1. orthorhombic RbCd₄Tl (Cmcm, orthorhombic): the learned potential PET-MAD, at its own relaxed structure and not DFT's volume, as a learned potential alone relaxes it 29.28 Å³ per atom, formation energy, as a learned potential alone relaxes it -0.090 eV per atom, energy above rivals, as a learned potential alone relaxes it 30 meV per atom
2. Mn2Co2C (P4/mmm): a learned potential, which relaxed it where DFT didn't volume, as a learned potential alone relaxes it 10.88 Å³ per atom, formation energy, as a learned potential alone relaxes it 0.018 eV per atom, energy above rivals, as a learned potential alone relaxes it 95 meV per atom
3. GaOF (Pmmn): the learned potential PET-MAD, at its own relaxed structure and not DFT's volume, as a learned potential alone relaxes it 11.06 Å³ per atom, formation energy, as a learned potential alone relaxes it -2.394 eV per atom, energy above rivals, as a learned potential alone relaxes it 60 meV per atom
4. trigonal Zr₃SeO₉ (P-3, trigonal): a learned potential, which relaxed it where DFT didn't volume, as a learned potential alone relaxes it 14.19 Å³ per atom, formation energy, as a learned potential alone relaxes it -2.815 eV per atom, energy above rivals, as a learned potential alone relaxes it 34 meV per atom
5. NdRu3Zn6 (P6/mmm): the learned potential PET-OMat, at its own relaxed structure and not DFT's volume, as a learned potential alone relaxes it 16.10 Å³ per atom, formation energy, as a learned potential alone relaxes it -0.042 eV per atom, energy above rivals, as a learned potential alone relaxes it 166 meV per atom
6. rhombohedral ZnInZr₂S₄ (R-3m, rhombohedral): the learned potential PET-MAD, at its own relaxed structure and not DFT's volume, as a learned potential alone relaxes it 20.27 Å³ per atom, formation energy, as a learned potential alone relaxes it -1.216 eV per atom, energy above rivals, as a learned potential alone relaxes it 193 meV per atom
7. orthorhombic La₃Sn₂Si (Pnma, orthorhombic): a learned potential, which relaxed it where DFT didn't volume, as a learned potential alone relaxes it 29.43 Å³ per atom, formation energy, as a learned potential alone relaxes it -0.784 eV per atom, energy above rivals, as a learned potential alone relaxes it 102 meV per atom
8. rhombohedral SrAl₂ThO₆ (R32, rhombohedral): the learned potential PET-MAD, at its own relaxed structure and not DFT's volume, as a learned potential alone relaxes it 10.67 Å³ per atom, formation energy, as a learned potential alone relaxes it -3.555 eV per atom, energy above rivals, as a learned potential alone relaxes it 26 meV per atom